{"formula": "monoclinic KCu2NbSe4", "sg": "#6", "case": "substitutional tellurium on the selenium site (TeSe) (next to 1 Cu and 1 Nb), 1 out of 16", "xc": "r²SCAN+D3(BJ)", "ΔE_sub [eV]": 0.68}
{"formula": "monoclinic Ga6AlN7", "sg": "#8", "case": "neutral interstitial nitrogen (N(i)), 28-site supercell", "xc": "HISS", "calculated largest energy gap near the Fermi level [eV]": 3.032, "calculated E_LUMO − E_HOMO [eV]": 3.032, "total magnetic moment per cell [Bohr magnetons]": 1, "largest atomic spin magnetic moment [Bohr magnetons]": 0.412}
{"formula": "MgZrTiO5", "sg": "Cmc21", "case": "Sc substituting for Ti, 1 in 6", "xc": "r2SCAN", "cell parameter a [Å]": 3.848, "b [Å]": 10.10, "unit-cell parameter c [Å]": 10.31, "⟨dNN⟩ (dopant site, 6-fold coordination) [Å]": 2.110, "per-atom volume change ΔV/V0 [%]": 1.179}
{"formula": "orthorhombic AgCu2Al", "sg": "#59", "xc": "PET-OMat-S (machine-learned potential)", "Voigt–Reuss–Hill shear modulus [GPa]": 39.19, "Hill-averaged Young's modulus [GPa]": 106.0, "ν (Hill average)": 0.352, "speed of sound (longitudinal, polycrystalline) [km/s]": 4.688, "transverse sound velocity vt of the polycrystalline aggregate [km/s]": 2.242, "Debye temperature ΘD from the average sound velocity [K]": 311.8}
{"formula": "triclinic ZrTiZn4Al10", "sg": "#2", "xc": "HSE06", "V/N [Å3/atom]": 16.6}
{"formula": "ZrPd2P2", "sg": "P-3m1", "xc": "r²SCAN+SOC", "DOS within ~0.4 eV of EF [states/eV per atom]": 0.538}
{"formula": "Ti2W3C2N3", "sg": "P3m1", "case": "O substituting for C (next to 6 W), 1 in 8", "xc": "HSE06", "DOS within ~0.4 eV of EF [states/eV per atom]": 0.260, "spin polarization P close to the Fermi level [%]": -19.94, "total magnetic moment per cell [Bohr magnetons]": 6.35, "largest atomic spin magnetic moment [Bohr magnetons]": 0.595}
{"formula": "monoclinic Cd2Zn2Se3Te", "sg": "#5", "case": "substitutional iodine on the tellurium site (ITe), 1 out of 4", "xc": "HSE06", "calculated largest energy gap near the Fermi level [eV]": 1.589, "calculated E_LUMO − E_HOMO [eV]": 0.000}
{"formula": "tetragonal K3NiO2", "sg": "#92", "case": "neutral hydrogen interstitial (H(i)), 24-site supercell", "xc": "r2SCAN", "calculated largest energy gap near the Fermi level [eV]": 0.403, "calculated E_LUMO − E_HOMO [eV]": 0.310}
{"formula": "rhombohedral Ti4Pt4GeSi3", "sg": "#160", "case": "neutral silicon-site vacancy (VSi) (site 3 of 3), pure-element reservoirs, 36-atom supercell", "xc": "r2SCAN", "formation energy E_f [eV]": 4.33}
{"formula": "rhombohedral ScBi2InO6", "sg": "#146", "case": "substitutional lead on the bismuth site (PbBi) (site 2 of 2), 1 out of 8", "xc": "r²SCAN0", "calculated largest energy gap near the Fermi level [eV]": 2.651, "calculated E_LUMO − E_HOMO [eV]": 2.110, "total magnetic moment per cell [Bohr magnetons]": 1, "largest atomic spin magnetic moment [Bohr magnetons]": 0.208}
{"formula": "monoclinic MnCo2Se6", "sg": "#12", "case": "2D sheet, 2-layer-thick film", "xc": "rVV10", "energy of cleavage [J/m2]": 0.61}
{"formula": "tetragonal CrPd2Au", "sg": "#123", "case": "neutral gold antisite on the palladium site (AuPd), pure-element reservoirs, 32-atom supercell", "xc": "r²SCAN+rVV10", "formation energy E_f [eV]": 0.06}
{"formula": "monoclinic Cu2WO5", "sg": "#12", "case": "substitutional sulfur on the oxygen site (SO) (4-fold site), 1 out of 20", "xc": "r2SCAN", "largest atomic spin magnetic moment [Bohr magnetons]": 0.703}
{"formula": "orthorhombic ScInGaAl2N5", "sg": "#20", "xc": "PBEsol", "remark": "doubtful: it relaxed to a cell whose proportions differ from the given one's by over 8%", "calculated band-gap energy [eV]": 2.22}
{"formula": "PtPdAgB", "sg": "R3m", "case": "(11-20) surface, 4.6 Å film", "xc": "HSE06", "DOS within ~0.2 eV of EF [states/eV per atom]": 0.312}